Formula  Space group  Case  Functional  Remark  Result
Ga4PtSr2Zn3  P-4m2, no. 115  neutral vacancy on the gallium sublattice (V_Ga) (site 3 of 3), supercell of 30 atoms  BEEF-vdW  -  D(E) averaged from about 0.4 eV below to about 0.4 eV above E_F 0.440 states/eV per atom
CaRhSiN  P4/nmm  -  HISS  -  D(E) averaged from about 0.4 eV below to about 0.4 eV above E_F 0.128 states/eV per atom
ReAgF6  R-3  -  DFT (r2SCAN)  -  D(E) averaged from about 0.4 eV below to about 0.4 eV above E_F 0.327 states/eV per atom; spin polarization ratio near the Fermi energy 99.84 %; maximum atom-resolved spin moment 1.123 μ_B
1T-S2V  -  -  DFT (LDA)  -  D(E) averaged from about 0.4 eV below to about 0.4 eV above E_F 0.582 states/eV per atom; maximum atom-resolved spin moment 0.000 μ_B
Ta2W4Mo  R-3m  Nb substituting for W (next to 3 Mo, 4 Ta and 7 W), 1 in 16  DFT (PBEsol)  -  D(E) averaged from about 0.4 eV below to about 0.4 eV above E_F 0.443 states/eV per atom
Ni4ScTi7  Cm, no. 8  short dopant–dopant distance  hybrid DFT (HSE06)  -  D(E) averaged from about 0.4 eV below to about 0.4 eV above E_F 0.577 states/eV per atom
Nb3WSeTe7  Cm  Ta substituting for Nb (site 2 of 3), 1 in 9  hybrid DFT (HSE06)  -  D(E) averaged from about 0.4 eV below to about 0.4 eV above E_F 0.506 states/eV per atom
O4Sc2Y  Cmcm, no. 63  neutral vacancy on the oxygen sublattice (V_O) (next to 4 Sc), supercell of 42 atoms  DFT (r2SCAN)  -  D(E) averaged from about 0.4 eV below to about 0.4 eV above E_F 0.215 states/eV per atom
Nb3Si2  P4/mbm  Cd substituting for Nb (4-fold site), 1 in 18  DFT (LDA)  -  D(E) averaged from about 0.4 eV below to about 0.4 eV above E_F 0.507 states/eV per atom
MgScAu4Al2  R-3m  -  MN12-L  -  D(E) averaged from about 0.4 eV below to about 0.4 eV above E_F 0.368 states/eV per atom
Fe4Ir3Ni  C2/m, no. 12  -  optPBE-vdW  not the ground state  D(E) averaged from about 0.4 eV below to about 0.4 eV above E_F 1.265 states/eV per atom; spin polarization ratio near the Fermi energy 9.99 %; maximum atom-resolved spin moment 2.092 μ_B
YLuAu6  Pmm2  -  DFT (r2SCAN)  -  D(E) averaged from about 0.4 eV below to about 0.4 eV above E_F 0.337 states/eV per atom; energy relative to the composition-weighted average of YAu3 and LuAu3 in their Pmmn forms 1.394 meV per atom
AuCu2GaTe4  I-42m, no. 121  zinc on the gallium site (Zn_Ga), on 1 of 4 sublattice sites  r2SCAN+SOC  -  D(E) averaged from about 0.4 eV below to about 0.4 eV above E_F 0.538 states/eV per atom
CoCu3Ru3  Imm2, no. 44  -  DFT (PBEsol)  -  D(E) averaged from about 0.4 eV below to about 0.4 eV above E_F 1.108 states/eV per atom; spin polarization ratio near the Fermi energy -16.00 %; maximum atom-resolved spin moment 1.177 μ_B
Au8Ga2Mg  P-1, no. 2  -  MS-B86bl  doubtful  D(E) averaged from about 0.4 eV below to about 0.4 eV above E_F 0.250 states/eV per atom
GeSc3Te2  C2/c, no. 15  antimony on the germanium site (Sb_Ge), on 1 of 6 sublattice sites  r2SCAN+rVV10  -  D(E) averaged from about 0.4 eV below to about 0.4 eV above E_F 0.421 states/eV per atom